First-principles data

Crystal	Symmetry	System	Functional	Result
Ti3InN	R-3m	bismuth dopant on a titanium site, 1 in 21	PBEsol	ΔE_sub 4.00 eV
YSc3Al4N8	Cm	neutral missing aluminum atom (site 4 of 4), 48-atom cell, from the pure elements	SevenNet-l3i5 (machine-learned potential)	defect formation energy 5.60 eV
TiPt4Se5Te5	P3m1	neutral missing tellurium atom (site 3 of 5), 45-atom cell	HISS	maximum spin magnetic moment on a single atom 0.090 Bohr magnetons
Mn3FeNi2	P4/mmm	-	HSE06	net spin moment 2.17 μB per atom
RbAu2PSe4	I222	(010) surface, 16.0 Å film	LDA	E_vac − E_CBM 3.92 eV
BaPdO3	P63mc	(11-20) surface, 5.7 Å film	r2SCAN	E_vac − E_CBM 3.13 eV
MgSbSe2Br	C2/m	(010) surface, 7.9 Å film	PBEsol	VBM depth below vacuum 5.74 eV
orthorhombic ruthenium diboride	-	calcium dopant on a ruthenium site, 1 in 8	PBEsol	ΔE_sub 4.41 eV
TbPtP	P-6m2	(11-20) surface, 10.2 Å film	PBEsol	net spin moment 2.00 μB per atom
wurtzite cadmium(II) telluride	-	tantalum dopant on a cadmium site, 1 in 18	HSE06	net spin magnetisation per cell 3 Bohr magnetons; maximum spin magnetic moment on a single atom 1.354 Bohr magnetons
zirconium(IV) selenide	P63mc	freestanding sheet, 2 layers	r2SCAN+rVV10	cleavage energy 0.29 J m⁻²
Mg14NbBi	P-6m2	-	vdW-DF2	electronic DOS in a window of about ±0.4 eV centered on the Fermi energy 0.500 states/eV per atom